DFT results

formula & symmetry & case & functional & remark & result \\
\hline
AlGeTaO6 & P4_2nm & temperature: 300 & Boltzmann equation in PET-MAD, on a structure that the potential relaxed and DFT didn't & - & mean lattice thermal conductivity κ$_L$ at 300 K (BTE, machine learning potential) 12.06 W/(m K); lattice thermal conductivity along the most conductive direction at 300 K from the Boltzmann transport equation with a machine-learned potential 12.78 W/(m K); smallest eigenvalue of κ$_{lat}$ (ML potential, phonon BTE, T = 300 K) 10.62 W/(m K); lattice thermal conductivity anisotropy ratio κ$_{max}$/κ$_{min}$ at 300 K (BTE, machine-learned potential) 1.20; average isotopically pure lattice thermal conductivity at 300 K (BTE, machine-learning potential) 12.13 W/(m K); MLIP-predicted mean relative line width of the phonon modes at 300 K from the Peierls-Boltzmann equation 1.46 % \\
Ba3LaLu2InO9 & R3 & temperature: 300 & Boltzmann equation in PET-MAD, on a structure that the potential relaxed and DFT didn't & - & mean lattice thermal conductivity κ$_L$ at 300 K (BTE, machine learning potential) 1.25 W/(m K); lattice thermal conductivity along the most conductive direction at 300 K from the Boltzmann transport equation with a machine-learned potential 1.48 W/(m K); smallest eigenvalue of κ$_{lat}$ (ML potential, phonon BTE, T = 300 K) 1.13 W/(m K); lattice thermal conductivity anisotropy ratio κ$_{max}$/κ$_{min}$ at 300 K (BTE, machine-learned potential) 1.31; average isotopically pure lattice thermal conductivity at 300 K (BTE, machine-learning potential) 1.25 W/(m K); MLIP-predicted mean relative line width of the phonon modes at 300 K from the Peierls-Boltzmann equation 6.05 % \\
cubic LiZrCoSi & F$\bar{4}$3m & temperature: 300 & Boltzmann equation in PET-MAD, on a structure that the potential relaxed and DFT didn't & - & mean lattice thermal conductivity κ$_L$ at 300 K (BTE, machine learning potential) 2.81 W/(m K); lattice thermal conductivity along the most conductive direction at 300 K from the Boltzmann transport equation with a machine-learned potential 2.81 W/(m K); smallest eigenvalue of κ$_{lat}$ (ML potential, phonon BTE, T = 300 K) 2.81 W/(m K); lattice thermal conductivity anisotropy ratio κ$_{max}$/κ$_{min}$ at 300 K (BTE, machine-learned potential) 1.00; average isotopically pure lattice thermal conductivity at 300 K (BTE, machine-learning potential) 2.84 W/(m K); MLIP-predicted mean relative line width of the phonon modes at 300 K from the Peierls-Boltzmann equation 2.94 % \\
tetragonal MoC & I4$_1$md & temperature: 300 & Boltzmann equation in PET-MAD, on a structure that the potential relaxed and DFT didn't & without scattering by electrons; metallic, and in good metals electrons carry most of the heat; the lattice part leaves out scattering by electrons, so may be too high & mean lattice thermal conductivity κ$_L$ at 300 K (BTE, machine learning potential) 69.08 W/(m K); lattice thermal conductivity along the most conductive direction at 300 K from the Boltzmann transport equation with a machine-learned potential 76.81 W/(m K); smallest eigenvalue of κ$_{lat}$ (ML potential, phonon BTE, T = 300 K) 53.61 W/(m K); lattice thermal conductivity anisotropy ratio κ$_{max}$/κ$_{min}$ at 300 K (BTE, machine-learned potential) 1.43; average isotopically pure lattice thermal conductivity at 300 K (BTE, machine-learning potential) 98.67 W/(m K); κ$_{ph}$(300 K) along a from Boltzmann transport with a machine-learned force field 76.81 W/(m K) \\
tetragonal CdAl$_2$SnSb$_4$ & I$\bar{4}$ & temperature: 300 & Boltzmann equation in PET-MAD, on a structure that the potential relaxed and DFT didn't & - & mean lattice thermal conductivity κ$_L$ at 300 K (BTE, machine learning potential) 10.89 W/(m K); lattice thermal conductivity along the most conductive direction at 300 K from the Boltzmann transport equation with a machine-learned potential 11.48 W/(m K); smallest eigenvalue of κ$_{lat}$ (ML potential, phonon BTE, T = 300 K) 9.72 W/(m K); lattice thermal conductivity anisotropy ratio κ$_{max}$/κ$_{min}$ at 300 K (BTE, machine-learned potential) 1.18; average isotopically pure lattice thermal conductivity at 300 K (BTE, machine-learning potential) 11.07 W/(m K); MLIP-predicted mean relative line width of the phonon modes at 300 K from the Peierls-Boltzmann equation 0.72 % \\
rhombohedral LaMg$_2$SbO$_6$ & R3 & temperature: 300 & Boltzmann equation in PET-MAD, on a structure that the potential relaxed and DFT didn't & - & mean lattice thermal conductivity κ$_L$ at 300 K (BTE, machine learning potential) 4.54 W/(m K); lattice thermal conductivity along the most conductive direction at 300 K from the Boltzmann transport equation with a machine-learned potential 4.68 W/(m K); smallest eigenvalue of κ$_{lat}$ (ML potential, phonon BTE, T = 300 K) 4.26 W/(m K); lattice thermal conductivity anisotropy ratio κ$_{max}$/κ$_{min}$ at 300 K (BTE, machine-learned potential) 1.10; average isotopically pure lattice thermal conductivity at 300 K (BTE, machine-learning potential) 4.55 W/(m K); MLIP-predicted mean relative line width of the phonon modes at 300 K from the Peierls-Boltzmann equation 1.95 % \\
tetragonal CsZnAl$_2$As$_3$ & P4$_2$/mmc & temperature: 300 & Boltzmann equation in PET-MAD, on a structure that the potential relaxed and DFT didn't & - & mean lattice thermal conductivity κ$_L$ at 300 K (BTE, machine learning potential) 5.77 W/(m K); lattice thermal conductivity along the most conductive direction at 300 K from the Boltzmann transport equation with a machine-learned potential 6.03 W/(m K); smallest eigenvalue of κ$_{lat}$ (ML potential, phonon BTE, T = 300 K) 5.64 W/(m K); lattice thermal conductivity anisotropy ratio κ$_{max}$/κ$_{min}$ at 300 K (BTE, machine-learned potential) 1.07; average isotopically pure lattice thermal conductivity at 300 K (BTE, machine-learning potential) 5.81 W/(m K); MLIP-predicted mean relative line width of the phonon modes at 300 K from the Peierls-Boltzmann equation 1.05 % \\
rhombohedral Ba$_6$Sr$_3$Pb$_3$Cu$_6$Sn$_6$Sb$_2$S$_{32}$ & R3 & temperature: 300 & Boltzmann equation in PET-MAD, on a structure that the potential relaxed and DFT didn't & - & mean lattice thermal conductivity κ$_L$ at 300 K (BTE, machine learning potential) 0.42 W/(m K); lattice thermal conductivity along the most conductive direction at 300 K from the Boltzmann transport equation with a machine-learned potential 0.42 W/(m K); smallest eigenvalue of κ$_{lat}$ (ML potential, phonon BTE, T = 300 K) 0.41 W/(m K); lattice thermal conductivity anisotropy ratio κ$_{max}$/κ$_{min}$ at 300 K (BTE, machine-learned potential) 1.04; average isotopically pure lattice thermal conductivity at 300 K (BTE, machine-learning potential) 0.42 W/(m K); MLIP-predicted mean relative line width of the phonon modes at 300 K from the Peierls-Boltzmann equation 5.32 % \\
cubic LiInGe & F$\bar{4}$3m & temperature: 300 & Boltzmann equation in PET-MAD, on a structure that the potential relaxed and DFT didn't & - & mean lattice thermal conductivity κ$_L$ at 300 K (BTE, machine learning potential) 8.50 W/(m K); lattice thermal conductivity along the most conductive direction at 300 K from the Boltzmann transport equation with a machine-learned potential 8.50 W/(m K); smallest eigenvalue of κ$_{lat}$ (ML potential, phonon BTE, T = 300 K) 8.50 W/(m K); lattice thermal conductivity anisotropy ratio κ$_{max}$/κ$_{min}$ at 300 K (BTE, machine-learned potential) 1.00; average isotopically pure lattice thermal conductivity at 300 K (BTE, machine-learning potential) 8.69 W/(m K); MLIP-predicted mean relative line width of the phonon modes at 300 K from the Peierls-Boltzmann equation 1.24 % \\
orthorhombic Cd$_2$InPS$_2$ & Imm2 & temperature: 300 & Boltzmann equation in PET-MAD, on a structure that the potential relaxed and DFT didn't & - & mean lattice thermal conductivity κ$_L$ at 300 K (BTE, machine learning potential) 12.80 W/(m K); lattice thermal conductivity along the most conductive direction at 300 K from the Boltzmann transport equation with a machine-learned potential 13.90 W/(m K); smallest eigenvalue of κ$_{lat}$ (ML potential, phonon BTE, T = 300 K) 12.00 W/(m K); lattice thermal conductivity anisotropy ratio κ$_{max}$/κ$_{min}$ at 300 K (BTE, machine-learned potential) 1.16; average isotopically pure lattice thermal conductivity at 300 K (BTE, machine-learning potential) 13.21 W/(m K); MLIP-predicted mean relative line width of the phonon modes at 300 K from the Peierls-Boltzmann equation 0.80 % \\
orthorhombic RbAgCdTeSe & Pnma & temperature: 300 & Boltzmann equation in PET-MAD, on a structure that the potential relaxed and DFT didn't & - & mean lattice thermal conductivity κ$_L$ at 300 K (BTE, machine learning potential) 0.46 W/(m K); lattice thermal conductivity along the most conductive direction at 300 K from the Boltzmann transport equation with a machine-learned potential 0.56 W/(m K); smallest eigenvalue of κ$_{lat}$ (ML potential, phonon BTE, T = 300 K) 0.40 W/(m K); lattice thermal conductivity anisotropy ratio κ$_{max}$/κ$_{min}$ at 300 K (BTE, machine-learned potential) 1.41; average isotopically pure lattice thermal conductivity at 300 K (BTE, machine-learning potential) 0.46 W/(m K); MLIP-predicted mean relative line width of the phonon modes at 300 K from the Peierls-Boltzmann equation 6.81 % \\
CsSr2I4Cl & Cmcm & temperature: 300 & Boltzmann equation in PET-MAD, on a structure that the potential relaxed and DFT didn't & - & mean lattice thermal conductivity κ$_L$ at 300 K (BTE, machine learning potential) 0.50 W/(m K); lattice thermal conductivity along the most conductive direction at 300 K from the Boltzmann transport equation with a machine-learned potential 0.75 W/(m K); smallest eigenvalue of κ$_{lat}$ (ML potential, phonon BTE, T = 300 K) 0.29 W/(m K); lattice thermal conductivity anisotropy ratio κ$_{max}$/κ$_{min}$ at 300 K (BTE, machine-learned potential) 2.57; average isotopically pure lattice thermal conductivity at 300 K (BTE, machine-learning potential) 0.50 W/(m K); MLIP-predicted mean relative line width of the phonon modes at 300 K from the Peierls-Boltzmann equation 4.38 % \\